Calculations on the neutral Cu vacancy (V(Cu)) (site 4 of 11) in Cu11Sb3 [Pm] (Cu-rich limit, 28-atom supercell) with PBEsol yield an E_form of 0.40 eV.